Calculated properties

sapphire (aluminum oxide), point defect Pt_Al, charge 0, spin 1/2, about C1 symmetry by PBEsol on HSE06 geometries => sum of Al atomic spin populations 0.01 electrons, sum of O atomic spin populations 0.42 electrons, sum of Pt atomic spin populations 0.57 electrons
aluminum nitride, nearest-neighbor B_Al–N_i pair, charge +2, spin 1/2, about Cs symmetry by hybrid DFT (HSE06) => sum of Al atomic spin populations 0.09 electrons, sum of B atomic spin populations -0.01 electrons, sum of N atomic spin populations 0.92 electrons